crystal; space group; case; functional; result
Al2Pt2Ba; I4/mmm, tetragonal; using the BaPt2Zn2 cell parameters; r2SCAN; resistivity times mean free path, ρλ (along c) 22.99 10⁻¹⁶ Ω m²
HfRhPtGa; I-4m2; -; PBEsol; "resistivity times mean free path, ρλ (along c) 29.05 10⁻¹⁶ Ω m²; Poisson's ratio (Hill average) 0.373"
PtCuTi; P6_3/mmc, hexagonal; using the TiIrPt cell parameters; PBEsol; resistivity times mean free path, ρλ (along c) 5.659 10⁻¹⁶ Ω m²
Al2Pt3Sc; P4/mmm, tetragonal; using the ScIr3Al2 cell parameters; r2SCAN; resistivity times mean free path, ρλ (along c) 17.71 10⁻¹⁶ Ω m²
CuInSn; P63mc; -; r2SCAN; resistivity times mean free path, ρλ (along c) 9.984 10⁻¹⁶ Ω m²
Zn3Pd2Sc; P6/mmm, hexagonal; -; r2SCAN; resistivity times mean free path, ρλ (along c) 7.480 10⁻¹⁶ Ω m²
Ca4GaSn; P4/mmm; -; r2SCAN; resistivity times mean free path, ρλ (along c) 77.91 10⁻¹⁶ Ω m²
YHfZn4; P4/mmm; -; r2SCAN; resistivity times mean free path, ρλ (along c) 14.46 10⁻¹⁶ Ω m²